DFT results

Within r2SCAN meta-GGA, SrRuTeO6 (P312) (600 K) is found to have an upper cut-off frequency enclosing 50% of the integrated spectral thermal conductivity κ(ω) of 67 cm^-1 and an upper cut-off frequency enclosing 90% of the integrated spectral thermal conductivity κ(ω) of 172 cm^-1.
Within r2SCAN+rVV10, ordered Sn0.5Ge0.5Se (Pmc21) (300 K) is found to have an upper cut-off frequency enclosing 50% of the integrated spectral thermal conductivity κ(ω) of 40 cm^-1 and an upper cut-off frequency enclosing 90% of the integrated spectral thermal conductivity κ(ω) of 97 cm^-1.